DFT results

Crystal; Symmetry; System; Functional; Remark; ΔE_sub [eV]
CaZnGe; P63/mmc; Cu substituting for Zn, 1 in 8; r²SCAN; -; 0.21
hexagonal NbNiB; P6̄2m, No. 189; Hf replacing Nb, 1 out of 9; r²SCAN; -; -0.23
Ag3In2GaSe6; C2; Pb substituting for In (site 1 of 3), 1 in 4; r²SCAN; -; 1.26
tetragonal AuAg₁₅In₄; P4/mmm, No. 123; Si replacing In (site 2 of 2), 1 out of 8; PET-MAD-S 1.6 (machine-learned potential); -; 1.09
D022 TaAl3; I4/mmm; Nb substituting for Ta, 1 in 9; rev-vdW-DF2; doubtful: it includes the strain energy of another functional's geometry; -0.48
RhCu2; P-3m1; Ag substituting for Rh, 1 in 9; HSE; -; 0.37
Ta4W3; R-3m; Zr substituting for Ta (next to 4 Ta and 4 W), 1 in 16; DFT-LDA; doubtful: it includes the strain energy of another functional's geometry; 0.71
PtSe2; R-3m; Rh substituting for Pt, 1 in 8; r2SCAN+rVV10; -; -0.15
rhombohedral Cd₃ZnS₃Te; R3m, No. 160; Cl replacing Te, 1 out of 4; PET-OMAD-S+D3(BJ) (machine-learned potential); -; -0.72
CuPSe; Pnma; Ni substituting for Cu, 1 in 8; DFT-LDA; doubtful: it includes the strain energy of another functional's geometry; 0.13
rhombohedral Cr₂AlC; R3m, No. 160; Ti replacing Cr (site 2 of 2), 1 out of 14; OFR2; -; -1.21
rhombohedral Ba₂BiTaO₆; -; Sr replacing Ba, 1 out of 8; GGA-PBEsol; -; 0.15
monoclinic Ge₄Si; Cm, No. 8; P replacing Si (site 2 of 2), 1 out of 6; HSE; -; 0.82
NaBiHf2O6; C2/m; Nb substituting for Hf, 1 in 6; r2SCAN+D3(BJ); doubtful: it includes the strain energy of another functional's geometry; 2.57
MnFe2Si; Fm-3m; Li substituting for Fe, 1 in 16; r²SCAN; doubtful: the cells may be in different spin or electronic states, so their differences needn't come from the stated change; -0.23
cubic SrTiO3; Pm-3m; Zn substituting for Ti, 1 in 8; r2SCAN+rVV10; -; 9.21